With RPBE//rev-vdW-DF2, we obtain for RuO<sub>2</sub>(a) → RuO(a) + O(a) on the Ru(0001) facet an activation barrier relative to the adsorbed reactant of 0.21 eV and a transition-state energy referenced to the vapor-phase reactant of -3.33 eV.

With rev-vdW-DF2, we obtain for N(CH<sub>3</sub>)<sub>2</sub> ligand loss from Mo(N(CH<sub>3</sub>)<sub>2</sub>)(NH<sub>2</sub>)* to give Mo(NH<sub>2</sub>)* and N(CH<sub>3</sub>)<sub>2</sub>* on the Mo/N-terminated β-Mo<sub>2</sub>N(001) surface (remark: this method missed its lab check; the saddle has no imaginary mode on a rigid slab; an earlier saddle may be higher) an activation barrier relative to the adsorbed reactant of 1.22 eV.

With rev-vdW-DF2, we obtain for *SiBr<sub>2</sub>Cl → *SiBr<sub>2</sub> + *Cl on TaSi<sub>2</sub>(10-12) (Si-terminated) (remark: this method missed its lab check) an activation barrier relative to the adsorbed reactant of 0.15 eV.

With RPBE//rev-vdW-DF2, we obtain for the reaction SiH3SiH2SiH2* → SiH3SiH2* + SiH2* on Si/Ti-terminated C54-TiSi2(131) (axes a < b < c) (remark: a bond is so stretched that an adsorbate may be little more than its pieces; the barrier may be too low, as DFT didn't follow the whole path) an activation barrier relative to the adsorbed reactant of 0.64 eV.

Calculations on the surface dissociation step Al(C<sub>2</sub>H<sub>5</sub>)<sub>3</sub>Cl* + * → Al(C<sub>2</sub>H<sub>5</sub>)<sub>3</sub>* + Cl* on Al/Rh-terminated RhAl(110) with RPBE//rev-vdW-DF2 (remark: the barrier may be too low, as DFT didn't follow the whole path) yield an activation barrier relative to the adsorbed reactant of 0.33 eV.

With r2SCAN+rVV10//rev-vdW-DF2, we obtain for the reaction CH2CHCHCH2O* → CH2CHCHCHO* + H* on Rh(211) (remark: the same calculation in rev-vdW-DF2 missed its lab check; the slab's lower magnetic state isn't used) an activation barrier relative to the adsorbed reactant of 0.41 eV.

Calculations on the reaction Si2H6* → 2 SiH3* on Si-terminated tetragonal MoSi2(112) precovered with 7.3 O per nm² (lateral cell area: 1.24 nm²) with rev-vdW-DF2 (remark: this method missed its lab check on clean surfaces' barriers; the surface itself rearranges; the layer rearranges into a lower form than its reference; the layer has a lower arrangement that the search missed; counts from the reactant's rearranged layer; may include a further rebuilding of the surface; DFT didn't follow the whole path) yield an activation barrier relative to the adsorbed reactant of 0.48 eV and a reverse barrier referenced to the products adsorbed separately of 2.08 eV.

Calculations on the reaction Al(EtCp)* → Al* + (EtCp)* on Al/Ir-terminated IrAl(110) with rev-vdW-DF2 (remark: this method missed its lab check; the saddle has no imaginary mode on a rigid slab) yield an activation barrier relative to the adsorbed reactant of 1.18 eV and a transition-state energy referenced to the vapor-phase reactant of -2.37 eV.

With r2SCAN+rVV10//rev-vdW-DF2, we obtain for the reaction Al(N(CH3)2)2(Cp)* → Al(N(CH3)2)2* + (Cp)* on Al-terminated θ-CuAl2(001) (remark: the same calculation in rev-vdW-DF2 missed its lab check) an activation barrier relative to the adsorbed reactant of 0.83 eV and a transition-state energy referenced to the vapor-phase reactant of -1.96 eV.

Calculations on CH<sub>2</sub>C(CH)NC(CH<sub>3</sub>)NC(CH<sub>2</sub>)CH<sub>2</sub>* → CH<sub>2</sub>C(CH<sub>2</sub>)NC(CH<sub>3</sub>)NCCH<sub>2</sub>* + CH* on Ni-terminated δ-Ni<sub>2</sub>Si(100) (lattice parameters b < a < c) with rev-vdW-DF2 (remark: this method missed its lab check) yield an activation barrier relative to the adsorbed reactant of 1.44 eV.

With r2SCAN+rVV10//rev-vdW-DF2, we obtain for *HCN → *CH + *N on CoSi<sub>2</sub>(111) (Si-terminated) (remark: the same calculation in rev-vdW-DF2 missed its lab check) an activation barrier relative to the adsorbed reactant of 2.37 eV and a transition-state energy referenced to the vapor-phase reactant of 0.75 eV.

Calculations on the reaction Mo((CH3)3CN)2(N(CH3)2)* → Mo((CH3)3CN)2* + N(CH3)2* on Mo(111) with RPBE//rev-vdW-DF2 yield an activation barrier relative to the adsorbed reactant of 0.05 eV.

Calculations on CCCH<sub>2</sub>CHO* → CH<sub>2</sub>CHO* + C2* on W(110) with r2SCAN+rVV10//rev-vdW-DF2 (remark: the same calculation in rev-vdW-DF2 missed its lab check) yield an activation barrier relative to the adsorbed reactant of 0.65 eV.

Calculations on NiI(ads) → Ni(ads) + I(ads) on mixed Al/Ni-terminated NiAl(110) with RPBE//rev-vdW-DF2 yield an activation barrier relative to the adsorbed reactant of 0.44 eV.

Calculations on *AlBr<sub>3</sub> → *AlBr<sub>2</sub> + *Br on Al<sub>3</sub>Ti(110) (Al-terminated) with RPBE//rev-vdW-DF2 yield an activation barrier relative to the adsorbed reactant of 0.11 eV and a transition-state energy referenced to the vapor-phase reactant of -1.17 eV.

With RPBE//rev-vdW-DF2, we obtain for the reaction SiClF* → SiCl* + F* on Co/Si-terminated CoSi(100) an activation barrier relative to the adsorbed reactant of 0.60 eV.

With optB88-vdW//rev-vdW-DF2, we obtain for SiCl<sub>3</sub>CH<sub>2</sub>CHCH<sub>2</sub> dissociation into CH<sub>2</sub>CHCH<sub>2</sub> and SiCl<sub>3</sub> on the Si-terminated (011) surface of MnP-type RhSi (lattice axes b < a < c) (remark: the same calculation in rev-vdW-DF2 missed its lab check) an activation barrier relative to the adsorbed reactant of 1.34 eV and a transition-state energy referenced to the vapor-phase reactant of 0.11 eV.

Calculations on the reaction CH3CHCH2* → CH3CCH2* + H* on Al-terminated γ-TiAl(110) with r2SCAN+rVV10//rev-vdW-DF2 (remark: the same calculation in rev-vdW-DF2 missed its lab check; the slab's lower magnetic state isn't used) yield an activation barrier relative to the adsorbed reactant of 0.47 eV and a transition-state energy referenced to the vapor-phase reactant of 0.02 eV.

With rev-vdW-DF2, we obtain for the reaction CH2NH2* → CHNH2* + H* on Cu(111) (remark: this method missed its lab check) an activation barrier relative to the adsorbed reactant of 1.05 eV.

With rev-vdW-DF2, we obtain for the reaction Ti(N(CH3)2)2(NH2)* → Ti(N(CH3)2)(NH2)* + N(CH3)2* on N/Ti-terminated TiN(100) (remark: this method missed its lab check) an activation barrier relative to the adsorbed reactant of 1.46 eV.

Calculations on decomposition of surface-bound CHCHCHCHC to CHCHCHC* and CH* on Ru/Si-terminated CsCl-type RuSi (110) with r2SCAN+rVV10//rev-vdW-DF2 (remark: the same calculation in rev-vdW-DF2 missed its lab check; the surface itself rearranges) yield an activation barrier relative to the adsorbed reactant of 1.22 eV.

With RPBE//rev-vdW-DF2, we obtain for *CHOH → *COH + *H on NiSi<sub>2</sub>(111) (Si-terminated) an activation barrier relative to the adsorbed reactant of 1.49 eV.

With optB88-vdW//rev-vdW-DF2, we obtain for CCHCHCCCH<sub>2</sub>CH<sub>2</sub>CO* → CH<sub>2</sub>CH<sub>2</sub>CCCHCHC* + CO* on Ir(211) (remark: the same calculation in rev-vdW-DF2 missed its lab check) an activation barrier relative to the adsorbed reactant of 0.77 eV.

Calculations on the reaction Al(acac)I* → Al(acac)* + I* on Al/Sc-terminated Al3Sc(111) (acac: acetylacetonate) with optB88-vdW//rev-vdW-DF2 (remark: the same calculation in rev-vdW-DF2 missed its lab check) yield an activation barrier relative to the adsorbed reactant of 0.39 eV.

Calculations on the formation of C5H5* and SiH* from cyclo[CH(SiH)CHCHCHCH]* on silicon-terminated TiSi(210) (axis convention b < c < a) with rev-vdW-DF2 (remark: this method missed its lab check) yield an activation barrier relative to the adsorbed reactant of 0.61 eV.

With rev-vdW-DF2, we obtain for *Al(CH<sub>3</sub>O)(CH<sub>3</sub>) → *Al(CH<sub>3</sub>O) + *CH<sub>3</sub> on the Al-terminated (110) facet of Al<sub>3</sub>Ta (remark: this method missed its lab check) an activation barrier relative to the adsorbed reactant of 1.00 eV.

Calculations on the reaction cyclo[CCHCHCHCHCH]* → cyclo[CCCHCHCHCH]* + H* on Si-terminated tetragonal WSi2(112) with RPBE//rev-vdW-DF2 yield an activation barrier relative to the adsorbed reactant of 1.95 eV.

With rev-vdW-DF2, we obtain for cyclo[C(CH<sub>2</sub>)CHCHCHCH]* → cyclo[C(CH<sub>2</sub>)CCHCHCH]* + H* on the Sc/Si-terminated ScSi(010) surface (axes c < a < b) (remark: this method missed its lab check) an activation barrier relative to the adsorbed reactant of 1.55 eV and a transition-state energy referenced to the vapor-phase reactant of -1.57 eV.

Calculations on *CH<sub>3</sub>NCH → *CH<sub>3</sub>N + *CH on the Si-terminated (10-12) facet of NbSi<sub>2</sub> with RPBE//rev-vdW-DF2 yield an activation barrier relative to the adsorbed reactant of 0.73 eV.